Relaxed structures from a DFT study of O on As's site at the perfect screw dislocation in GaAs (F-43m)

They can include metastable forms and reference structures, such as a clean host or a free molecule. Learned potentials proposed many of the starting structures, and made any amorphous part.

The defect in the dipole's cell (As287Ga288O, charge +1), relaxed in r2SCAN:
576
Lattice="21.2493 -19.6576 2.0034 20.655 19.6576 -2.0062 0 0 16.0337" pbc="T T T"
Ga 30.112 10.221 -0.975
As 13.837 9.358 -0.753
As 27.786 9.44 -0.767
Ga 13.833 6.902 -0.681
As 25.479 6.169 -0.579
Ga 16.153 10.181 -0.6
Ga 23.127 10.255 -0.577
As 16.152 12.636 -0.559
Ga 25.432 13.553 -0.599
As 18.511 6.124 -0.512
Ga 20.823 6.961 -0.497
As 20.812 9.418 -0.537
As 23.115 12.714 -0.511
Ga 18.46 13.474 -0.473
Ga 18.54 3.67 -0.366
As 18.437 15.929 -0.318
Ga 20.734 16.783 -0.294
Ga 33.574 0.156 0.006
Ga 40.697 0.398 0.027
As 20.643 19.233 -0.026
Ga 5.78 0.486 0.114
As 25.713 -3.648 0.378
Ga 14.119 -2.954 0.385
Ga 30.323 0.349 0.445
As 5.681 2.928 0.388
Ga 35.925 3.546 0.45
Ga 28.022 -2.804 0.473
As 33.6 2.65 0.621
Ga 7.997 3.705 0.622
As 11.851 -3.883 0.695
As 8.004 6.173 0.733
As 30.417 -6.909 0.831
Ga 11.811 -6.301 0.776
Ga 31.295 6.929 0.896
As 10.333 9.416 0.977
As 31.293 9.393 0.979
As 9.46 -6.977 1.118
Ga 10.324 6.954 1.059
Ga 32.716 -6.09 1.19
Ga 29.006 3.732 1.215
As 28.964 6.177 1.178
Ga 12.662 10.194 1.204
As 32.712 -3.599 1.285
As 12.721 2.789 1.329
Ga 26.623 10.267 1.277
As 15.013 6.096 1.368
Ga 24.311 6.987 1.432
As 17.323 9.379 1.421
As 24.301 9.447 1.409
As 26.618 12.733 1.356
Ga 14.984 13.442 1.439
Ga 7.038 -2.768 1.527
Ga 15.025 3.637 1.517
As 21.995 6.153 1.512
Ga 17.329 6.922 1.47
Ga 19.636 10.214 1.469
As 19.625 12.671 1.525
Ga 21.934 13.512 1.518
As 4.737 -3.642 1.584
Ga 35.046 -2.932 1.629
As 26.69 2.889 1.551
As 10.706 -0.565 1.663
As 19.714 2.851 1.672
Ga 22.02 3.696 1.652
As 21.897 15.967 1.683
Ga 26.706 0.423 1.848
Ga 12.94 0.372 1.918
As 34.901 -0.495 1.981
As 17.505 -0.449 2.02
As 24.41 -0.392 1.954
Ga 2.267 0.438 2.006
Ga 19.801 0.402 1.961
Ga 37.213 0.369 2.033
As 6.949 -0.331 2.098
As 19.992 -16.809 2.302
Ga 22.296 -15.954 2.312
As 22.209 -3.686 2.283
Ga 17.57 -2.903 2.275
Ga 24.515 -2.833 2.32
As 19.926 -6.99 2.444
Ga 22.239 -6.143 2.445
As 15.269 -3.751 2.405
As 37.158 2.808 2.405
Ga 4.525 3.733 2.409
As 22.279 -13.498 2.45
Ga 17.602 -12.769 2.5
Ga 24.59 -12.657 2.521
As 17.613 -10.301 2.55
As 24.595 -10.197 2.549
Ga 19.927 -9.452 2.497
Ga 15.279 -6.209 2.543
As 15.285 -13.628 2.603
As 26.92 -6.894 2.604
As 29.287 -3.618 2.607
Ga 10.608 -2.914 2.615
Ga 26.908 -9.35 2.681
As 9.169 3.018 2.724
Ga 32.468 3.618 2.739
Ga 12.966 -9.488 2.762
As 12.969 -7.034 2.775
Ga 29.252 -6.081 2.786
As 32.475 6.088 2.84
Ga 30.072 0.592 2.985
Ga 30.117 10.237 3.032
Ga 9.067 0.612 3.069
As 11.517 6.116 3.133
As 33.915 -7.01 3.193
Ga 8.29 -6.104 3.186
As 30.124 3 3.244
Ga 11.517 3.648 3.229
Ga 27.801 6.977 3.233
As 27.792 9.441 3.246
Ga 13.836 6.923 3.331
As 13.828 9.384 3.261
As 8.311 -3.631 3.362
Ga 31.595 -2.901 3.363
As 25.478 6.175 3.426
Ga 16.151 10.185 3.412
Ga 23.124 10.248 3.43
Ga 25.428 13.544 3.402
Ga 25.506 3.718 3.541
As 18.503 6.113 3.497
Ga 20.817 6.954 3.509
As 20.808 9.411 3.471
As 16.147 12.639 3.456
As 23.113 12.706 3.495
Ga 18.456 13.479 3.54
As 36.236 -3.767 3.598
Ga 3.541 -2.834 3.648
As 16.214 2.817 3.582
Ga 18.528 3.656 3.643
Ga 38.528 -2.91 3.711
As 23.196 2.885 3.669
As 18.431 15.934 3.7
Ga 20.727 16.788 3.724
As 27.929 -0.342 3.878
Ga 23.263 0.434 3.935
As 38.451 -0.459 3.976
As 3.375 -0.394 3.995
As 20.977 -0.421 3.979
Ga 16.262 0.375 3.966
Ga 40.739 0.398 4.015
As 20.63 19.238 4.01
As 13.934 -0.478 4.069
Ga 5.643 0.441 4.077
Ga 33.916 0.356 4.109
As 23.471 -16.77 4.293
Ga 18.812 -16.002 4.337
As 18.74 -3.724 4.291
Ga 21.04 -2.872 4.257
Ga 18.763 -6.182 4.442
As 25.704 -3.633 4.385
Ga 14.076 -2.925 4.391
As 31.69 -0.582 4.369
As 5.701 2.911 4.399
As 18.795 -13.545 4.484
As 25.756 -13.47 4.531
Ga 21.107 -12.699 4.463
As 21.104 -10.24 4.503
Ga 23.419 -9.397 4.537
As 16.455 -7.023 4.532
As 23.415 -6.937 4.475
Ga 28.014 -2.775 4.451
Ga 35.978 3.628 4.47
Ga 14.139 -12.774 4.648
Ga 16.455 -9.482 4.569
Ga 25.731 -6.094 4.564
As 33.678 2.779 4.649
Ga 28.07 -12.647 4.701
As 14.146 -10.319 4.717
As 28.075 -10.195 4.706
As 11.743 -3.663 4.68
Ga 7.989 3.838 4.683
Ga 11.76 -6.151 4.775
As 7.982 6.26 4.758
Ga 30.401 -9.416 4.936
As 30.415 -6.964 4.85
Ga 31.289 6.933 4.904
As 10.336 9.417 4.993
As 31.292 9.396 4.983
As 9.452 -6.953 5.133
Ga 10.327 6.961 5.07
Ga 32.767 -6.296 5.205
As 28.962 6.171 5.219
As 32.811 -3.884 5.283
Ga 28.954 3.714 5.319
Ga 12.665 10.181 5.253
Ga 26.613 10.274 5.279
As 12.715 2.742 5.37
As 15.005 6.085 5.38
Ga 24.307 6.984 5.44
As 17.321 9.374 5.43
As 24.297 9.443 5.416
As 26.604 12.731 5.365
Ga 7.056 -2.809 5.503
Ga 15.023 3.618 5.537
As 21.992 6.153 5.518
Ga 17.326 6.915 5.481
Ga 19.637 10.213 5.479
As 19.628 12.672 5.534
Ga 14.981 13.441 5.46
Ga 21.94 13.515 5.526
As 4.742 -3.657 5.585
Ga 35.079 -2.964 5.612
As 26.645 2.917 5.568
Ga 9.029 0.56 5.679
As 19.714 2.851 5.676
Ga 22.02 3.698 5.655
As 21.907 15.974 5.691
Ga 26.73 0.472 5.839
Ga 19.79 0.4 5.934
As 17.504 -0.457 5.965
As 35.14 -0.519 5.987
As 6.82 -0.387 6.031
As 24.427 -0.38 5.965
Ga 37.376 0.369 6.048
Ga 12.847 0.334 6.135
Ga 2.268 0.437 6.058
As 19.999 -16.811 6.306
Ga 22.3 -15.961 6.316
As 22.21 -3.679 6.297
Ga 17.563 -2.908 6.269
Ga 24.513 -2.823 6.332
As 15.263 -3.758 6.386
As 37.191 2.806 6.405
Ga 4.522 3.732 6.393
As 22.282 -13.504 6.457
Ga 17.626 -12.736 6.512
Ga 24.592 -12.661 6.53
Ga 19.936 -9.438 6.509
As 19.929 -6.979 6.458
Ga 15.279 -6.215 6.538
Ga 22.24 -6.137 6.458
As 15.315 -13.571 6.621
As 17.624 -10.277 6.563
As 24.587 -10.205 6.557
As 26.901 -6.924 6.606
As 29.227 -3.653 6.584
Ga 12.963 -9.486 6.736
Ga 26.904 -9.381 6.682
As 12.962 -7.028 6.723
As 9.162 2.876 6.659
Ga 29.222 -6.108 6.781
Ga 10.608 -3.013 6.827
Ga 32.438 3.632 6.776
As 31.643 -0.597 6.926
As 32.463 6.099 6.852
Ga 30.113 10.231 7.042
As 10.691 -0.586 7.085
As 11.501 6.112 7.141
Ga 8.27 -6.111 7.205
Ga 31.568 -3.024 7.166
Ga 11.472 3.648 7.207
Ga 27.779 7.021 7.235
As 33.916 -7.031 7.271
As 30.117 2.884 7.285
Ga 13.831 6.906 7.347
As 13.831 9.364 7.287
As 27.78 9.466 7.251
As 8.27 -3.651 7.402
As 25.472 6.18 7.438
Ga 16.152 10.18 7.423
Ga 23.131 10.253 7.44
Ga 25.435 13.548 7.418
As 18.514 6.122 7.507
Ga 20.827 6.958 7.521
As 20.815 9.416 7.481
As 16.148 12.634 7.468
As 23.117 12.712 7.507
Ga 18.456 13.476 7.55
As 36.22 -3.767 7.623
As 16.243 2.821 7.599
Ga 25.49 3.724 7.583
Ga 38.512 -2.911 7.731
Ga 3.555 -2.827 7.654
As 23.182 2.888 7.681
Ga 18.545 3.669 7.653
As 18.429 15.931 7.71
Ga 20.726 16.784 7.731
As 27.76 -0.401 7.92
Ga 33.793 0.305 7.905
Ga 23.227 0.436 7.929
As 3.468 -0.382 8.019
As 20.933 -0.417 7.983
Ga 16.433 0.383 7.97
As 20.626 19.233 8.021
As 14.189 -0.499 8.057
As 38.443 -0.466 8.052
Ga 40.719 0.397 8.059
Ga 5.774 0.485 8.137
Ga 29.954 0.581 8.241
As 23.466 -16.767 8.307
Ga 18.83 -15.993 8.347
As 18.726 -3.716 8.299
Ga 21.029 -2.868 8.265
As 25.692 -3.654 8.389
Ga 14.122 -2.952 8.402
As 5.679 2.928 8.408
As 18.807 -13.539 8.491
As 25.759 -13.468 8.544
Ga 21.114 -12.697 8.47
As 21.107 -10.24 8.512
Ga 23.419 -9.4 8.547
As 16.443 -7.012 8.543
As 23.41 -6.945 8.484
Ga 18.754 -6.175 8.453
Ga 28.005 -2.817 8.484
Ga 35.967 3.6 8.458
Ga 16.448 -9.472 8.581
Ga 25.723 -6.107 8.571
As 33.664 2.726 8.627
Ga 7.995 3.707 8.642
Ga 14.131 -12.75 8.661
Ga 28.065 -12.625 8.745
As 14.128 -10.285 8.727
As 28.072 -10.177 8.731
As 11.853 -3.879 8.711
Ga 11.814 -6.297 8.792
As 8.004 6.175 8.754
Ga 30.404 -9.402 8.948
As 30.401 -6.943 8.853
Ga 31.295 6.95 8.92
As 10.33 9.423 9.004
As 31.296 9.41 8.998
As 9.462 -6.97 9.134
Ga 10.324 6.959 9.083
Ga 32.713 -6.155 9.217
As 28.947 6.251 9.215
Ga 12.653 10.22 9.246
As 32.704 -3.694 9.283
As 12.723 2.79 9.348
Ga 28.966 3.83 9.279
Ga 26.625 10.269 9.306
As 15.015 6.097 9.39
As 17.324 9.379 9.442
As 24.302 9.448 9.43
As 26.62 12.734 9.378
Ga 7.039 -2.769 9.545
Ga 15.028 3.638 9.537
As 21.999 6.152 9.534
Ga 17.332 6.922 9.489
Ga 24.314 6.99 9.457
Ga 19.638 10.214 9.487
As 19.625 12.67 9.544
Ga 14.97 13.46 9.456
Ga 21.935 13.51 9.536
As 4.739 -3.645 9.602
Ga 35.022 -2.925 9.607
As 26.674 2.905 9.569
As 10.709 -0.565 9.68
As 19.719 2.851 9.694
Ga 22.025 3.695 9.677
As 21.896 15.965 9.702
Ga 12.944 0.373 9.936
Ga 26.611 0.436 9.888
As 34.866 -0.493 9.971
As 17.511 -0.448 10.042
As 24.343 -0.393 9.981
Ga 2.255 0.437 10.039
Ga 19.809 0.403 9.99
Ga 37.181 0.359 10.049
As 6.95 -0.331 10.116
As 20 -16.808 10.322
Ga 22.301 -15.953 10.332
As 22.204 -3.686 10.302
Ga 17.574 -2.902 10.295
Ga 24.509 -2.832 10.339
As 15.272 -3.748 10.424
As 37.155 2.804 10.417
Ga 4.524 3.738 10.43
As 22.281 -13.497 10.469
Ga 17.621 -12.747 10.516
Ga 24.591 -12.657 10.539
Ga 19.934 -9.443 10.516
As 19.927 -6.984 10.464
Ga 22.238 -6.14 10.466
As 15.308 -13.589 10.616
As 17.621 -10.285 10.568
As 24.592 -10.198 10.567
As 26.91 -6.897 10.618
Ga 15.282 -6.205 10.562
As 29.263 -3.615 10.591
Ga 10.611 -2.913 10.632
Ga 26.903 -9.35 10.697
As 9.17 3.02 10.741
Ga 12.97 -9.478 10.781
As 12.972 -7.027 10.793
Ga 29.233 -6.069 10.791
Ga 30.129 0.564 10.754
Ga 32.477 3.632 10.758
As 32.482 6.097 10.852
Ga 9.069 0.613 11.085
Ga 30.119 10.239 11.057
Ga 8.292 -6.104 11.205
As 30.143 2.968 11.209
Ga 11.518 3.65 11.247
As 11.518 6.12 11.151
As 33.893 -6.976 11.257
Ga 31.563 -2.787 11.258
Ga 27.803 6.983 11.289
As 13.827 9.393 11.285
As 27.793 9.446 11.283
As 8.314 -3.631 11.38
Ga 13.836 6.93 11.351
Ga 16.15 10.196 11.428
Ga 25.429 13.543 11.422
As 18.505 6.112 11.515
As 25.481 6.177 11.454
Ga 20.819 6.953 11.528
As 20.81 9.41 11.489
Ga 23.125 10.247 11.451
As 16.141 12.652 11.47
As 23.114 12.705 11.513
As 36.201 -3.748 11.605
As 16.218 2.814 11.6
Ga 25.516 3.72 11.572
Ga 18.452 13.484 11.555
Ga 38.495 -2.903 11.73
Ga 3.541 -2.837 11.666
As 23.206 2.885 11.699
Ga 18.531 3.655 11.663
As 18.418 15.94 11.712
Ga 20.718 16.788 11.738
As 27.952 -0.295 11.829
As 38.367 -0.456 12.031
As 3.378 -0.395 12.016
As 20.986 -0.418 12.018
Ga 16.266 0.374 11.986
Ga 23.275 0.436 11.99
As 20.618 19.239 12.023
As 13.937 -0.478 12.088
Ga 33.678 0.274 12.078
Ga 5.645 0.443 12.096
Ga 40.678 0.396 12.055
As 23.469 -16.768 12.316
As 18.744 -3.721 12.312
Ga 21.046 -2.87 12.281
As 31.465 -0.623 12.326
Ga 18.808 -16.004 12.354
As 25.723 -3.616 12.396
Ga 14.078 -2.925 12.41
Ga 28.028 -2.709 12.442
As 5.703 2.913 12.416
As 18.798 -13.545 12.501
Ga 21.109 -12.696 12.481
As 21.109 -10.236 12.522
As 23.425 -6.928 12.494
Ga 18.765 -6.178 12.463
Ga 35.947 3.604 12.477
As 25.76 -13.463 12.55
Ga 16.458 -9.477 12.588
Ga 23.424 -9.388 12.557
As 16.457 -7.02 12.551
Ga 25.742 -6.074 12.583
Ga 14.146 -12.766 12.664
Ga 28.072 -12.633 12.721
As 14.149 -10.313 12.735
As 28.081 -10.177 12.723
As 11.744 -3.663 12.699
As 33.655 2.732 12.654
Ga 7.991 3.843 12.699
Ga 11.761 -6.151 12.795
As 7.985 6.267 12.774
As 30.417 -6.917 12.861
Ga 31.293 6.917 12.924
Ga 30.403 -9.378 12.955
As 10.337 9.435 13.005
As 31.292 9.383 13.003
Ga 10.329 6.974 13.085
As 9.453 -6.952 13.153
As 28.986 6.1 13.244
Ga 32.737 -6.155 13.258
As 32.732 -3.707 13.318
Ga 29.019 3.606 13.341
Ga 12.659 10.215 13.264
Ga 26.613 10.275 13.308
As 12.716 2.74 13.384
As 15.008 6.08 13.391
As 17.322 9.376 13.442
As 24.297 9.442 13.438
As 26.603 12.731 13.388
Ga 7.058 -2.81 13.519
As 21.992 6.153 13.539
Ga 17.325 6.917 13.495
Ga 24.307 6.983 13.465
Ga 19.637 10.215 13.493
As 19.629 12.673 13.545
Ga 14.979 13.462 13.474
Ga 21.941 13.516 13.54
As 4.745 -3.658 13.602
Ga 35.035 -2.949 13.623
As 26.677 2.903 13.592
Ga 15.023 3.614 13.551
Ga 9.033 0.561 13.693
As 19.717 2.851 13.697
Ga 22.023 3.698 13.677
As 21.909 15.974 13.7
Ga 26.84 0.46 13.867
As 17.506 -0.458 13.988
As 34.92 -0.518 14.027
As 6.825 -0.388 14.045
As 24.503 -0.373 14.007
Ga 19.791 0.4 13.963
Ga 2.26 0.439 14.071
Ga 37.208 0.352 14.103
Ga 12.845 0.332 14.151
As 19.985 -16.81 14.329
Ga 22.293 -15.958 14.336
As 22.225 -3.674 14.317
Ga 17.563 -2.909 14.289
Ga 24.534 -2.818 14.348
As 15.263 -3.76 14.404
As 37.152 2.795 14.425
Ga 4.522 3.737 14.409
As 22.285 -13.498 14.476
Ga 17.618 -12.745 14.527
Ga 24.599 -12.644 14.548
Ga 19.935 -9.439 14.526
As 19.934 -6.978 14.477
Ga 22.247 -6.133 14.476
As 15.307 -13.589 14.635
As 17.623 -10.283 14.581
As 24.607 -10.182 14.574
As 26.951 -6.862 14.622
Ga 15.277 -6.217 14.557
As 29.314 -3.492 14.601
Ga 26.929 -9.335 14.699
As 12.961 -7.033 14.742
As 9.163 2.877 14.672
Ga 12.963 -9.492 14.756
Ga 29.285 -5.99 14.795
Ga 10.607 -3.014 14.844
Ga 32.444 3.6 14.77
As 32.467 6.072 14.869
As 10.69 -0.587 15.101
Ga 8.27 -6.112 15.225
Ga 31.625 -2.58 15.244
Ga 11.473 3.648 15.22
As 11.503 6.112 15.151
Ga 27.797 6.985 15.244
As 33.907 -6.986 15.282
As 30.203 2.679 15.305
As 8.269 -3.652 15.419
As 36.204 -3.747 15.636
As 16.24 2.819 15.613
Ga 25.505 3.711 15.598
Ga 38.5 -2.911 15.746
Ga 3.557 -2.826 15.666
As 23.191 2.884 15.698
O 31.829 -0.698 15.816
As 38.411 -0.464 16.049
As 3.475 -0.381 16.024
As 20.956 -0.416 16.003
As 27.988 -0.389 15.961
Ga 16.425 0.382 15.986
Ga 23.261 0.431 15.95
As 14.184 -0.502 16.073
As 23.465 -16.765 16.323
As 18.73 -3.717 16.316
Ga 21.034 -2.867 16.282
Ga 18.803 -16.006 16.367
As 18.795 -13.549 16.508
Ga 21.107 -12.701 16.486
As 21.108 -10.243 16.528
As 23.423 -6.94 16.5
Ga 18.754 -6.177 16.469
As 25.763 -13.462 16.56
Ga 16.445 -9.479 16.598
Ga 23.422 -9.397 16.563
As 16.442 -7.017 16.561
Ga 25.74 -6.101 16.586
Ga 14.128 -12.767 16.676
As 14.126 -10.299 16.745
As 28.082 -10.16 16.746
Ga 28.069 -12.614 16.76
Ga 30.412 -9.379 16.959
